Crystal & Space group & System & Theory & Remark & Formation energy per atom [eV/atom] & observed \\
\hline
ZrHfS$_{2}$Se$_{2}$ & #5 & - & PET-OMat-S (machine-learned potential) & - & -1.15 & - \\
CrPtS4 & P2/m & - & rev-vdW-DF2 & - & -0.54 & - \\
Ni$_{2}$PdPt$_{3}$Fe$_{2}$ & #25 & - & SevenNet-0 (machine-learned potential) & - & -0.09 & - \\
NbSTe & P-6m2 & P-6m2 order with 5% unlike pairs & PET-MAD-S 1.6 (machine-learned potential) & doubtful: it includes the strain energy of another functional's geometry & -0.83 & - \\
InB$_{5}$N$_{3}$P$_{3}$ & #156 & - & rev-vdW-DF2 & - & -0.28 & - \\
HZO (HfZrO$_{4}$) & #14 & - & optB88-vdW & doubtful: it includes the strain energy of another functional's geometry & -3.78 & - \\
LAO (LaAlO$_{3}$) & #156 & - & DFT (PBE) & doubtful: it includes the strain energy of another functional's geometry & -2.70 & La2Al2O6 (R-3c): formation enthalpy -3588 kJ/mol (298 K) \\
GeZrO$_{4}$ & #166 & - & DFT (PBEsol) & - & -2.29 & - \\
B$_{3}$Bi$_{3}$N$_{8}$ & #174 & - & DFT (PBE) & doubtful: it includes the strain energy of another functional's geometry & 0.65 & - \\
Na5Mn7O16 & P2/m & - & PBE+U & - & -1.92 & - \\
NbTaNa$_{2}$O$_{6}$ & #123 & - & r2SCAN meta-GGA & doubtful: it includes the strain energy of another functional's geometry & -2.76 & - \\
MoTa$_{2}$Si$_{6}$ & #21 & - & DFT (PBE) & - & -0.46 & - \\
SnZr$_{3}$ & #225 & - & DFT (PBEsol) & - & -0.28 & - \\
BaSrGa4Te8 & C2 & - & DFT (PBEsol) & - & -0.73 & - \\
AlInN$_{2}$ & #156 & P3m1 order with 12% unlike pairs & PBE+D3(BJ) & doubtful: it includes the strain energy of another functional's geometry & -0.61 & - \\
SrBaTi2O6 & Amm2 & - & DFT (PBE) & - & -3.15 & - \\
W2MoReS8 & P-6m2 & - & optB88-vdW & doubtful: it includes the strain energy of another functional's geometry & -1.01 & - \\
Ru$_{3}$MoZr$_{2}$Si$_{3}$ & #38 & - & DFT (PBEsol) & - & -0.79 & - \\
Al$_{6}$Pt$_{3}$Co & #156 & - & LAK & doubtful: it includes the strain energy of another functional's geometry & -0.85 & - \\
Eu2IrGa3 & P63/mmc & - & PBE+U & - & -0.56 & - \\
TiIn$_{2}$MgN$_{4}$ & #187 & - & DFT-LDA & doubtful: it includes the strain energy of another functional's geometry & -0.67 & - \\
ReMo$_{3}$S$_{8}$ & #6 & - & PBE+D3(BJ) & - & -0.85 & - \\
Nb$_{2}$ZrN$_{3}$ & #123 & - & revPBE & doubtful: it includes the strain energy of another functional's geometry & -1.27 & - \\
CoNiCu & C2 & - & MACE-MPA-0 (machine-learned potential) & - & 0.09 & - \\
Pt$_{6}$CoMn & #166 & - & DFT (PBEsol) & - & 0.05 & - \\
SnGe$_{3}$Se$_{4}$ & #6 & - & DFT (PBE) & doubtful: it includes the strain energy of another functional's geometry & -0.27 & - \\
NiCoSi$_{4}$ & #166 & - & LAK & doubtful: it includes the strain energy of another functional's geometry & -0.22 & - \\
Pb$_{4}$Te$_{3}$S & #65 & - & WC & doubtful: it includes the strain energy of another functional's geometry & -0.21 & - \\
Nb$_{3}$HfSi$_{4}$ & #6 & - & DFT (PBEsol) & - & -0.69 & - \\
Zr$_{3}$SnGe$_{4}$ & #156 & - & PET-MAD-S 1.6 (machine-learned potential) & - & 0.00 & - \\
Al$_{2}$Ga$_{5}$InN$_{8}$ & #119 & - & DFT-LDA & doubtful: it includes the strain energy of another functional's geometry & -0.85 & - \\
niobium diarsenide (NbAs$_{2}$) & #12 & started as C2 & DFT (PBE) & - & -0.54 & - \\